First-principles data

- LaYIn2S6 [Pmn21, orthorhombic]: mBEEF (remark: doubtful: the cell and its end members may not have kept one structure) excess enthalpy over a mechanical mixture of Pnma YInS3 and Pnma LaInS3 1.100 meV atom⁻¹